Computed values

According to DFT-HSE06, Be on Si's site next to vanadium (V, which isn't a vacancy) on Si's site in 4H-SiC (P63mc) (4H polytype, charge -2, spin 1/2, on the hexagonal site of Si and the quasi-cubic site of Si, about Cs symmetry, nucleus: Si with 4 C at 1.87 to 1.91 Å, 3.21 Å from the atom with the most spin, mean of 2 alike) (remark: the isotropic part lacks core polarization) has a weakest principal silicon-29 hyperfine coupling of -23.4 MHz, a middle principal silicon-29 HFC value by magnitude of -23.6 MHz and a ²⁹Si principal hyperfine coupling constant of largest magnitude of -27.8 MHz.

At the DFT-HSE06 level, a lithium–carbon defect pair (Li_i–C_Si) in α-quartz silicon dioxide (charge 0, spin 1/2, about C1 symmetry, nucleus: Si with 4 O at 1.60 to 1.66 Å, 2.69 Å from the atom with the most spin) (remark: the isotropic part lacks core polarization) shows a weakest principal silicon-29 hyperfine coupling of -11.8 MHz, a middle principal silicon-29 HFC value by magnitude of -11.9 MHz and a ²⁹Si principal hyperfine coupling constant of largest magnitude of -16.9 MHz.